With HSE06-D3(BJ)//r²SCAN+rVV10, we obtain for the etch step (*NH)3SiF + H2O(g) → (*NH)2SiF(OH) + *NH2 (H2O breaking the Si-N back bond; NH in place of three of the site's O neighbours) on α-cristobalite SiO2(101) with 4.9 ≡Si-OH per nm² (one OH per surface Si bearing it) (1.63 nm² surface cell) (remark: r2SCAN+rVV10 missed its lab check on barriers) an activation barrier (from the adsorbed state) of 1.57 eV, a transition-state energy (relative to the separated reactants) of 0.87 eV and a reverse barrier of 0.85 eV.
Calculations on the reaction HfCp2Me2 → Hf(C5H5)2Me* + Me* (HfCp2Me2 = bis(cyclopentadienyl)dimethylhafnium) at a full inhibitor layer of butylphosphonic acid (bound by BuPO3H2 → PC4H10O3* + ½ H2; 5.4 per nm²), less one molecule per cell, on clean tungsten (110) surface (1.48 nm² supercell) with optB88-vdW//r²SCAN+rVV10 (remark: not checked against measurements; from a constrained structure, not a true saddle; its electronic state is in doubt; the inhibitors move aside, over an unknown barrier; the reference layer relaxed to a lower form) yield an activation barrier (from the adsorbed state) of 6.19 eV.
With ωB97M-V//r²SCAN+rVV10, we obtain for the reaction O-H* + Si(nPr)(OMe)3 → O-Si(nPr)(OMe)2* + MeOH (Si(nPr)(OMe)3 = trimethoxy(propyl)silane) on amorphous HfO2 with 6.7 OH per nm² (1.19 nm² cell) (remark: r2SCAN+rVV10 missed its lab check on barriers; one patch of a glass that a learned potential made) an activation barrier (from the adsorbed state) of 1.00 eV and a transition-state energy (relative to the separated reactants) of -0.67 eV.
Calculations on the reaction B2H6 → B2H5* + H* on bare Ge(100), with buckled dimers (p(2×2)) (1.28 nm² cell) with optB88-vdW//r²SCAN+rVV10 (remark: r2SCAN+rVV10 missed its lab check on barriers; a lower path may exist; other bonds change too) yield an activation barrier (from the adsorbed state) of 0.70 eV and a transition-state energy (relative to the separated reactants) of 0.32 eV.
Calculations on the etch step (*Si)Si(OH)3 + H2O2(g) → *Si(OH) + Si(OH)4(g) (H2O2 breaking the last Si-Si back bond; once the site has reacted with 2 H2O) on silicon (100)-(2×1) with a single hydrogen on each dimer atom (1.18 nm² surface cell) with ωB97M-V//r²SCAN+rVV10 with a CCSD(T) cluster correction (remark: r2SCAN+rVV10 missed its lab check on barriers; a lower path may exist) yield an activation barrier (from the adsorbed state) of 1.10 eV, a transition-state energy (relative to the separated reactants) of 0.64 eV and a reverse barrier (from the adsorbed products) of 6.52 eV.
With RPBE//r²SCAN+rVV10, we obtain for the reaction SiH3CH3(g) → SiH2CH3* + H* (dissociative adsorption) at the two atoms of one dimer (bare Si and bare Si) on clean Si0.5Ge0.5(001)-(2×1) at the in-plane lattice constant of Si (−2.0% strain) (2.36 nm² surface cell) (remark: r2SCAN+rVV10 missed its lab check on barriers; one random arrangement of the alloy) an activation barrier (from the adsorbed state) of 0.38 eV, a transition-state energy (relative to the separated reactants) of 0.42 eV, a reverse barrier of 1.90 eV and an overall barrier (largest rise from any state to a later one) of 0.42 eV.
Calculations on the reaction MoO2Cl2 → MoO2Cl* + Cl* at a full inhibitor layer of hexafluoroacetylacetone (enol) (bound by Hhfac → C5HO2F6* + ½ H2; 2.8 per nm²) on pristine (100) surface of TiN (1.78 nm² supercell) with r²SCAN+rVV10 (remark: not checked against measurements; an unconfirmed saddle; its electronic state is in doubt) yield an activation barrier (from the adsorbed state) of 0.60 eV.
With RPBE//r²SCAN+rVV10, we obtain for the etch step *AlCl2 + *Cl → AlCl3(g) (the Al is an adatom, and takes Cl from the terrace) on Al(111) with a terrace Cl coverage of 5.4 nm⁻² (1.10 nm² surface cell) (remark: not checked against measurements) an activation barrier of 0.14 eV and an overall barrier (largest rise from any state to a later one, desorption included) of 0.14 eV.
Calculations on the reaction O-H* + Ru(PhEt)(Et-chd) → O-Ru(Et-chd)(PhEt·H)* (Ru(PhEt)(Et-chd) = (1-ethyl-1,4-cyclohexadiene)(ethylbenzene)ruthenium) on a-Ta2O5 (4.7 OH/nm²) (1.27 nm² supercell) with HSE06-D3(BJ)//r²SCAN+rVV10 (remark: r2SCAN+rVV10 missed its lab check on barriers; a lower path may exist; one patch of a glass that a learned potential made; the slab has a lower form) yield an activation barrier (from the adsorbed state) of 1.23 eV and a transition-state energy (relative to the separated reactants) of -0.47 eV.
With optB88-vdW//r²SCAN+rVV10, we obtain for the reaction RuCpEt(CO)2 → Ru(C5H5)(CO)2* + Et* (RuCpEt(CO)2 = dicarbonyl(cyclopentadienyl)(ethyl)ruthenium) on clean platinum (111) surface (1.07 nm² supercell) (remark: r2SCAN+rVV10 missed its lab check on barriers; a lower path may exist; its electronic state is in doubt) an activation barrier (from the adsorbed state) of 1.00 eV and a transition-state energy (relative to the separated reactants) of -1.18 eV.
Calculations on the reaction O-H* + SiMe3(NMe2) → O-SiMe3* + HNMe2 (SiMe3(NMe2) = (dimethylamino)trimethylsilane) on hydroxylated rutile SnO2(110), with 4.7 terminal OH and 4.7 bridging OH per nm² (1.29 nm² supercell) with optB88-vdW//r²SCAN+rVV10 (remark: r2SCAN+rVV10 missed its lab check on barriers; a lower path may exist; a lower, reacted state exists; sensitive to the slab's thickness) yield an activation barrier (from the adsorbed state) of 0.72 eV.
Calculations on the reaction O-Hf(C5H5)(NMe2)2* + H2O → O-Hf(C5H5)(NMe2)(OH)* + HNMe2 (co-reactant's ligand exchange; following O-H* + HfCp(NMe2)3 → O-Hf(C5H5)(NMe2)2* + HNMe2; the grafted Hf is bonded to one O and one OH of the surface) on hydroxylated hexagonal La2O3(0001) with a surface OH concentration of 10.0 × 10¹⁴ cm⁻² (1.20 nm² surface cell) with ωB97M-V//r²SCAN+rVV10 (remark: r2SCAN+rVV10 missed its lab check on barriers; the barrier may be largely the molecule's release from another site) yield an activation barrier (from the adsorbed state) of 0.16 eV, a transition-state energy (relative to the separated reactants) of -0.62 eV and a reverse barrier (from an intermediate) of 0.21 eV.